First-principles data

When a surface Co atom (bonded to 7 Si, and to Ti of the adsorbate; 0.4 Å below the adsorbate-free surface's top heavy atom) beside intact adsorbed TiCl4 on clean CoSi2(111) surface with Si–Co–Si trilayer termination (adsorbate coverage of 0.91 per nm²) is calculated with r2SCAN on r2SCAN+rVV10 geometries (remark: at best metastable, as a reacted form is lower), the Bader charge of Co (ground state) is -1.19 e and the Bader charge of Co (with the core hole, counting its charge) is -0.91 e.